Simulation summary

Calculations on a nanosheet of orthorhombic antimony selenide [No. 62] (1 layer) with rev-vdW-DF2 yield an electron affinity of 4.59 eV. In the lab, Sb2Se3 (Pnma) shows an electron affinity of 4.15 eV.

Calculations on a nanosheet of Si₅C₃ with DFT (LDA) yield an electron affinity of 3.66 eV.